DFT-r2SCAN gives Ag2IrF6 (C2/m, #12) a net magnetic moment of 0.11 μB/atom. r2SCAN+U+rVV10 predicts that Cs4MnBr6 (R-3c) has a net magnetic moment of 0.00 μB/atom.